DFT results

compound, space group, case, method, remark, result, experiment
intermetallic MnNi5, "Amm2, no. 38", -, hybrid DFT (HSE06), -, density of states within about 0.4 eV of the Fermi level 0.301 states/eV per atom; spin polarisation near the Fermi level -31.06 %; largest spin moment on one atom 3.897 μB, -
MoS2 (molybdenum sulfide), "R-3m, no. 166", -, rev-vdW-DF2, -, density of states within about 0.4 eV of the Fermi level 0.445 states/eV per atom, -
intermetallic NiSnBi2, "P3m1, no. 156", -, WC, doubtful: it includes the strain energy of another functional's geometry, formation energy 0.3 eV per atom, -
2H-Ag, -, -, DFT (r2SCAN), -, density of states within about 0.4 eV of the Fermi level 0.264 states/eV per atom; shear modulus (Hill average) 29.83 GPa; Young's modulus (Hill average) 81.57 GPa; elastic constant C11 144.6 GPa; elastic constant C12 89.92 GPa; elastic constant C13 71.39 GPa, "Ag (fcc, Fm-3m): shear modulus 30.3 GPa, Young's modulus 81 GPa (293 K)"
intermetallic Mo2NiPt, "Pmm2, no. 25", superlattice with 3/3 periodicity, DFT (r2SCAN), -, volume 14 Å³ per atom, -
intermetallic TaVIr2, "P4/mmm, no. 123", superlattice with 3/3 periodicity, DFT-PBEsol, -, formation energy -0.5 eV per atom, -
La2ZrTiGe2, P-4m2, -, MACE-MPA-0 (machine-learned potential), -, volume 24 Å³ per atom, -
TiMoMgC (titanium molybdenum magnesium carbide), "P6_3mc, no. 186", -, hybrid DFT (HSE06), doubtful: it includes the strain energy of another functional's geometry, formation energy -0.3 eV per atom, -